At the HSE06 on r2SCAN geometries level, an O atom (bonded to 2 In and 1 Zn; 3.13 Å from the defect) at an O vacancy holding one H (charge +1; as H on metal; the missing O was bonded to 3 In and 1 Zn; nearest metals Zn at 1.9 Å, In at 2.1 Å, In at 2.5 Å, In at 2.6 Å and Zn at 3.5 Å) in In-Ga-Zn oxide (amorphous, 2:1:1 metal atomic ratio) (remark: such values missed their lab check; a learned potential made the glass) shows a ¹⁷O NMR quadrupolar coupling parameter C_Q of 6.81 MHz.

According to r2SCAN with HSE06 band edges, Mo on Ti's site in tetragonal BaTiO3 in P4mm (with the pure elements as reservoirs) (remark: the perfect host is probably unstable at 0 K; not checked against measurements) has an E_form (EF at midgap) of 2.01 eV and a most stable charge state with the Fermi level at midgap of 2 e.

According to a collision-limit estimate on ωB97M(2)//PBE0-D3(BJ), the gas-phase reaction MoO2Cl2(OH2) → MoO2Cl2 + H2O (remark: not checked against measurements) has a log₁₀ of the upper-bound high-pressure-limit rate coefficient in s⁻¹ at 200 °C of 12.8.

At the ωB97M-V/SMD//B3LYP-D4 with 12 explicit outer waters level, the aqueous species ZnCl3(OH)²⁻ (tetrahedral coordination, spin singlet) shows a summed IAO partial charge of the outer waters of -0.51 e.

According to r2SCAN with HSE06 band edges, Se on O's site in cubic Y2O3 in Ia-3 (remark: a further charge may be stable; the carriers may be the host's own; a charge may not be stable) has a highest stable charge q of 6 e.

According to HSE06 on r2SCAN geometries, an In atom (neighbours O at 2.09, 2.10, 2.12, 2.14 and 2.18 Å; nearest metal Zn at 2.94 Å; 5.31 Å from the defect) at an O vacancy holding one H (charge 0; as H on metal; the missing O was bonded to 3 In and 1 Zn; nearest metals In at 1.8 Å, Zn at 2.2 Å, In at 2.5 Å, In at 2.7 Å and In at 2.8 Å) in amorphous InGaZnO4 with a low mass density of 5.53 g cm⁻³ (remark: a learned potential made the glass; it may ionize in a larger cell; this form is never the stable one in HSE06) has a site-projected s spin magnetisation (PAW sphere) of 0.005 electrons, a p-projected spin density integrated over the atomic PAW sphere of 0.003 electrons and a l = 2 spin population in the atom's PAW augmentation sphere of 0.001 electrons.

According to rev-vdW-DF2, coherently strained Os on Pd(110) (remark: the same calculation in r2SCAN+rVV10 missed its lab check on wetting) has a layer 1 addition energy per atom, relative to the equilibrium bulk metal (negative: wets) of 1.70 eV, a film growth energy per atom for monolayer 2, referenced to the relaxed bulk metal of -0.22 eV, a film growth energy per atom for monolayer 3, referenced to the relaxed bulk metal of 0.32 eV, a first-monolayer wetting energy per unit area relative to the bulk metal (negative = wetting) of 2.51 J m-2, a binding energy per atom of the first monolayer relative to free atoms (positive = bound) of 7.01 eV and an energy of the substrate-capped first monolayer relative to the uncapped overlayer, per film atom of -0.85 eV.

According to ωB97M-V//ωB97X-D3(BJ), the gas-phase dissociation n-C3F7⁺ → C2F5 + CF2⁺ (parent molecule: heptafluoropropyl radical) (remark: not checked against measurements) has a fragmentation energy at 0 K of 4.57 eV.

According to harmonic transition-state theory on RPBE//rev-vdW-DF2, the ligand detachment step Ir(CH3C(O)CC(CH3)O)(CH3COCHCOCH3)* → Ir(CH3COCHCOCH3)* + CH3C(O)CC(CH3)O* on Ir(111) (acac: acetylacetonate) has a decadic logarithm of the forward rate coefficient in s⁻¹ at 200 °C of 6.8, a decadic logarithm of the forward rate coefficient in s⁻¹ at 300 °C of 8.2, a decadic logarithm of the forward rate coefficient in s⁻¹ at 400 °C of 9.1 and a log10 of the reverse rate coefficient in s⁻¹ per surface site at 300 °C, for unit coverages of the reacting species of 4.1.

At the HSE06 on r2SCAN geometries level, an O atom (bonded to 1 In, 1 Ga and 1 Zn; 2.75 Å from the defect) at an O vacancy (charge 0; the missing O was bonded to 2 Ga and 1 Zn; nearest metals Ga at 1.4 Å, Ga at 1.6 Å, Zn at 1.7 Å, Ga at 3.1 Å and Ga at 3.5 Å) in amorphous In-Ga-Zn oxide (In:Ga:Zn = 1:1:4) (remark: such values missed their lab check; a learned potential made the glass) shows a ¹⁷O NMR quadrupolar coupling parameter C_Q of 5.07 MHz.

At the r2SCAN+rVV10 level, wurtzite GaN with 16.7% Y on the cation sublattice ((0001) film, in-plane biaxial strain -2%, a single quasi-random Ga40Y8N48 configuration) shows a mean Bader charge on Ga atoms of 1.64 e, a mean Bader charge on Y atoms of 1.99 e and a mean Bader charge on N atoms of -1.70 e.

At the HSE06 on r2SCAN geometries level, an H atom (neighbours Ga at 1.54 Å (which has 3 O); nearest O at 2.49 and 2.53 Å) at an O vacancy holding one H (charge +1; as H on metal; the missing O was bonded to 1 In and 2 Ga; nearest metals Ga at 2.1 Å, Ga at 2.4 Å, In at 2.7 Å, Zn at 3.2 Å and Zn at 3.2 Å) in In-Ga-Zn oxide (amorphous, 2:1:2 metal atomic ratio) (remark: such values missed their lab check, which had only other elements; a learned potential made the glass) shows a ²H quadrupolar coupling constant (C_Q) of 0.089 MHz and an asymmetry ηQ of the quadrupole coupling tensor of 0.08.

According to r2SCAN with HSE06 band edges, a W_Hf center in triclinic hafnium zirconate in P-1 (atomically ordered alloy, each species in equilibrium with its pure elemental phase) (remark: not checked against measurements) has an E_form (EF at midgap) of 5.08 eV and a most stable charge state with the Fermi level at midgap of 2 e.

According to PBE0-D4//rev-vdW-DF2, the sublimation 1/2 Cu2(C12H30N5Si2)2(s) → CuC12H30N5Si2(g) (C12H30N5Si2 has SMILES CN(C)C(=N[Si](C)(C)C)N=C([N-][Si](C)(C)C)N(C)C) (molecular crystal, space group C2/c, 2 formula units per primitive cell) (remark: the same calculation in rev-vdW-DF2 missed its lab check on differences between like compounds) has a ΔE_sub (static, no vibrations) of 216.3 kJ mol⁻¹ and a subl. enthalpy (298 K, ΔE_static − 2RT approximation) of 211.3 kJ mol⁻¹.

According to LDA on r2SCAN+rVV10 geometries, an unsupported (100) nanosheet of 6 cation layers taken from the Pbcn polymorph of TiO2 (isostructural with α-PbO2) (indexed with a = 4.5 Å, b = 5.5 Å, c = 4.9 Å, no adsorbates) (remark: not checked against measurements; these methods wrongly put other TiO2 phases below rutile) has a total energy minus that of the bulk rutile (P42/mnm) phase of 394.0 meV per cation and an energy of the parent bulk crystal relative to bulk rutile (P42/mnm) of -28.2 meV per cation.

According to DFT-HSE06, a Cr_Si center in tetragonal GeSi3 in P-4m2 (ordered alloy, Wyckoff 2g, site coordination 2 Si + 2 Ge, d_avg = 2.38 Å) (remark: this method missed its lab check on levels) has a ZPL position for hole capture by a center of charge -1 of 0.74 eV, a lattice reorganization energy λ (h⁺ capture, initial q = -1) of 0.15 eV, a ⟨ħω⟩ (h⁺ capture, initial q = -1) of 27 meV, a lower limit on the Huang–Rhys factor for hole capture by a center of charge -1 of 5.7, a classical activation barrier to radiationless hole capture at a centre of charge -1 of 0.57 eV and a peak photon energy emitted if hole capture by the -1 charge state is radiative of 0.59 eV.

At the BEEF-vdW on rescaled rev-vdW-DF2 geometries level, a single Mg-for-Al substitution 4.3 Å under the mixed Al–Rh termination of RhAl(110) (remark: the same calculation in rev-vdW-DF2 missed its lab check on pure metals) shows a formation energy of substitutional Mg on the Al site (referenced to the elemental solids) of 0.74 eV.

According to RPBE, H at the Σ13 (510)[001] STGB in bcc Mo (0.76 nm² per solute atom) (remark: only its sign in r2SCAN was checked against measurements) has an effect of solute on work of separation, per solute atom, Rice-Wang (positive = cohesion-enhancing, negative = embrittling), ground-state solute site on either fracture surface of -0.39 eV.

At the ωB97M-V/C-PCM//B3LYP-D4 level, Ge-Si bond breaking by HF2⁻(aq) in SiGe modeled as a GeH(OH)2-SiH3 cluster (associative alternative to the lowest reaction path identified, at 1 M etchant with 3 more explicit waters) (remark: this method missed its lab check; ωB97M-V's barriers for Ge and SiGe are far above those from measured etch rates) shows an overall free-energy barrier ΔG‡ (25 °C, largest climb from the reactants or any earlier minimum) of 138.3 kJ mol⁻¹.

At the DFT-r2SCAN level, the (11-23)[1-100] symmetric tilt grain boundary in AlB2-type TiB2 (remark: not checked against measurements) shows a work of separation per unit area of 4.36 J m-2.

According to r2SCAN-D4//ωB97X-D3(BJ), the gas-phase dissociative electron attachment e⁻ + SiH2(py) → SiH(py) + H⁻ (py: pyridine) (remark: not checked against measurements) has a minimum energy thermochemically required for the reaction at 0 K of 2.18 eV.

At the ωB97M-V//r2SCAN+rVV10 level, the reaction O-H* + Hf(MeCp)2Me(OMe) → O-Hf(MeCp)2(OMe)* + CH4 (Hf(MeCp)2Me(OMe) = methoxo(methyl)bis(methylcyclopentadienyl)hafnium) on amorphous Al2O3 surface with an OH density of 7.2 nm⁻² (A = 2.22 nm² per cell) (remark: r2SCAN+rVV10 missed its lab check on barriers; one patch of a glass that a learned potential made; the slab has a lower form) shows a transition-state energy relative to the separated reactants of -0.77 eV.

According to PBEsol at r2SCAN's lattice, a N_O center in monoclinic hafnium(IV) oxide in P2_1/c (charge +4, at a 3-fold site of O, C1 symmetry, local vibrational mode: the 2nd highest of 2, an asymmetric O-N-O stretch) (remark: its lab check passed, but had no case like this) has a harmonic wavenumber of 941 1/cm.

At the DFT-HSE06 level, Sb on Si's site next to interstitial C in diamond cubic Si in Fd-3m (charge 0, spin 1/2, about Cs symmetry, nucleus: Si with 1 C at 1.77 Å, 2 Si at 2.31 Å and 1 Sb at 2.67 Å, 2.74 Å from the atom with the most spin) (remark: the isotropic part lacks core polarization) shows a Si-29 contact hyperfine constant of -29.0 MHz and a ²⁹Si anisotropic HFCC A_aniso (A∥ = A_iso + 2A_aniso) of 0.62 MHz.